First-principles data

clean Pt(111) surface, surface Pt atom (bonded to 9 Pt, and to C of the adsorbate; 0.2 Å above the adsorbate-free surface's top heavy atom; one of 2 alike) beside intact adsorbed aniline, surface coverage 0.94 nm⁻² by r2SCAN+rVV10 => shortest bond length Pt-Pt 2.78 Å, longest bond length Pt-Pt 2.91 Å, bond length Pt-C (to the adsorbate) 2.15 Å